Simulation summary

PBEsol gives a lone In adatom on stepped Ru(0001) at the B step (triangular microfacet) (remark: the same calculation in r2SCAN+rVV10 missed its lab check on barriers) an Ea for hopping on the upper terrace of 0.083 eV, an activation energy for adatom hopping along the foot of the step of 0.327 eV, an Ea for step descent by hopping (initial state at the upper step edge) of 0.412 eV and an excess energy of the hop-down transition state over the terrace-hop transition state of 0.427 eV.

r2SCAN+rVV10 gives a single Ni adatom at a close-packed step of Al(100) (remark: this method missed its lab check on barriers; the adatom is metastable, as it's lower once it enters or rearranges the surface; it may sink or react before it hops) an Ea for hopping on the upper terrace of 1.754 eV, an activation energy for adatom hopping along the foot of the step of 0.851 eV, an Ea for step descent by hopping (initial state at the upper step edge) of 0.775 eV, an excess energy of the hop-down transition state over the terrace-hop transition state of -0.947 eV, a step-down diffusion barrier via atomic exchange, relative to the upper-edge site of 0.475 eV and an additional step-edge barrier for exchange descent, taken as descent saddle energy minus terrace saddle energy of -1.248 eV.